DFT-PBEsol run on Cs4HfPbCl12 [R-3m] finished: effective mass of electrons = 0.83 mₑ
DFT-PBEsol run on calcite-type GaBO₃ finished: effective mass of electrons = 0.57 mₑ
DFT-r2SCAN run on As₄Se₃S₃, nanosheet, +2% uniaxial strain along a shortest lattice vector (remark: doubtful: the differences between the cells may be largely numerical noise or rounding) finished: effective mass of electrons = 1.05 mₑ
DFT-PBEsol run on aluminum gallium phosphide Al₂Ga₃P₅ [#119] finished: effective mass of electrons = 0.31 mₑ
DFT-PBE run on rubidium silver gold sulfide RbAgAu₆S₄ [#8], +2% uniaxial strain along [010], other dimensions held finished: effective mass of electrons = 0.37 mₑ
DFT-r2SCAN run on SrCa2F6 [P-3m1] finished: effective mass of electrons = 0.55 mₑ
DFT (LDA) run on scandium indium nitride ScInN₂ [#123], -1% uniaxial strain along [110] (remark: doubtful) finished: effective mass of electrons = 0.30 mₑ
DFT (LDA) run on hexagonal BN finished: effective mass of electrons = 0.51 mₑ
DFT (LDA) run on magnesium tin sulfide MgSnS₂ [#129] finished: effective mass of electrons = 0.57 mₑ
DFT-PBEsol run on BC8 C, +2.4% biaxial strain in the (110) plane, other dimensions held finished: effective mass of electrons = 0.43 mₑ; vs experiment: unstrained C (diamond, Fd-3m): electron mass = 0.386 m_e (single crystal, conductivity, time-resolved cyclotron resonance)
DFT (LDA) run on WMoS₂Se₂ [#187] finished: effective mass of electrons = 0.63 mₑ
r²SCAN+rVV10 run on barium magnesium niobium oxide Ba₃MgNb₂O₉ [#164], -2.4% uniaxial strain along [0001] finished: effective mass of electrons = 0.76 mₑ